Simulation summary

At the r2SCAN+rVV10 level, the reaction GeH3SiH3(g) → GeH3* + SiH3* (dissociative adsorption; GeH3 goes to the Si adatom and SiH3 to the Si rest atom) at an adatom and the nearest rest atom (bare Si and bare Si) on clean silicon (111) surface with a 2×2 array of adatoms (A = 1.54 nm² per surface cell) shows a length of the new Ge-Si bond in the product of 2.38 Å and a length of the new Si-Si bond in the product of 2.35 Å.

According to r2SCAN+rVV10, BCl3 adsorbed on GaAs(110), with one OH on each top Ga and one H on each top As (coverage 0.74 per nm², intact) (remark: the surface is metastable, as it has a lower form; at best metastable, as a reacted form is lower in r2SCAN+rVV10) has a net Bader charge on the adsorbate of -0.03 e and a vacuum level shift on adsorption of 0.86 eV.